DFT-PBE run on Ti2N2S in Cmc21 finished: highest zone-centre vibration of the computed cell = 762.2 cm⁻¹, shear modulus (Hill average) = 22.18 GPa, Young's modulus (Hill average) = 56.67 GPa
MACE-MPA-0+D3(BJ) (machine-learned potential) run on ordered BaTe0.5Se0.5 in P4/mmm finished: highest zone-centre vibration of the computed cell = 120.3 cm⁻¹, energy of mixing from BaTe and BaSe in the Fm-3m structure = 36.93 meV/atom
DFT (r2SCAN) run on ordered Cs0.25K0.75F in Pm-3m finished: highest zone-centre vibration of the computed cell = 250.3 cm⁻¹, energy of mixing from CsF and KF in the Fm-3m structure = 57.32 meV/atom
DFT-PBEsol run on BaCaZrTiO6 in F-43m finished: highest zone-centre vibration of the computed cell = 828.8 cm⁻¹
r²SCAN+D3(BJ) run on ThGeO4 in I41/amd finished: highest zone-centre vibration of the computed cell = 833.6 cm⁻¹
PET-OMAD-S (machine-learned potential) run on ordered Sc0.5Al0.5N in P4/mmm finished: highest zone-centre vibration of the computed cell = 625.0 cm⁻¹, energy of mixing from ScN and AlN in the Fm-3m structure = 186.7 meV/atom
DFT-PBE run on Be4Se3S in P-43m finished: highest zone-centre vibration of the computed cell = 612.6 cm⁻¹, energy of mixing from BeSe and BeS in the F-43m structure = 11.61 meV/atom
PET-MAD-S 1.6 (machine-learned potential) run on Ge3Sb2Se2STe3 in Cm finished: highest zone-centre vibration of the computed cell = 256.1 cm⁻¹
r²SCAN+D4 run on rutile ZnF2 in P42/mnm finished: highest zone-centre vibration of the computed cell = 526.6 cm⁻¹
DFT-PBE run on Ga6TeSe2S3, nanosheet finished: highest zone-centre vibration of the computed cell = 323.3 cm⁻¹
MACE-MPA-0+D3(BJ) (machine-learned potential) run on MgTa2O6 in Amm2 finished: highest zone-centre vibration of the computed cell = 912.1 cm⁻¹
MACE-MPA-0 (machine-learned potential) run on SnGeSb2Se5 in Cm finished: highest zone-centre vibration of the computed cell = 171.4 cm⁻¹
rigid-ion Morse (force field) run on ordered Sn0.5Ge0.5O2 in Cmmm finished: highest zone-centre vibration of the computed cell = 917.3 cm⁻¹
DFT-PBE run on HfTi3S7O in Amm2 finished: highest zone-centre vibration of the computed cell = 498.9 cm⁻¹
DFT-PBEsol run on ordered Al0.5In0.5N in P-4m2 finished: highest zone-centre vibration of the computed cell = 648.1 cm⁻¹, energy of mixing from AlN and InN in the F-43m structure = 52.99 meV/atom
DFT (r2SCAN) run on LaPtSb in F-43m finished: highest zone-centre vibration of the computed cell = 168.1 cm⁻¹
DFT-PBEsol run on HfZr2N4 in I-42d finished: highest zone-centre vibration of the computed cell = 775.2 cm⁻¹, energy of mixing from Hf3N4 and Zr3N4 in the I-43d structure = 0.129 meV/atom
CHGNet 0.3.0 (machine-learned potential) run on chalcopyrite-type ZnGeP2 finished: highest zone-centre vibration of the computed cell = 211.5 cm⁻¹
PET-OMAD-S (machine-learned potential) run on BaSrAg4As4 in I41/amd finished: highest zone-centre vibration of the computed cell = 187.3 cm⁻¹, energy of mixing from BaAg2As2 and SrAg2As2 in the I4/mmm structure = 3.030 meV/atom
DFT-PBE run on In6AsP2Sb3 in P31m finished: highest zone-centre vibration of the computed cell = 283.9 cm⁻¹, energy of mixing from In2PSb and In2AsSb in the P3m1 structure = -0.904 meV/atom
SevenNet-l3i5 (machine-learned potential) run on Au8Pb3Ge in P-4m2 finished: highest zone-centre vibration of the computed cell = 164.4 cm⁻¹
DFT-PBE run on YAl2N3 in Pmmm finished: highest zone-centre vibration of the computed cell = 733.0 cm⁻¹
DFT-PBEsol run on sphalerite ZnSe finished: highest zone-centre vibration of the computed cell = 216.1 cm⁻¹
SCAN run on Ge5C3 in P-43m finished: highest zone-centre vibration of the computed cell = 611.9 cm⁻¹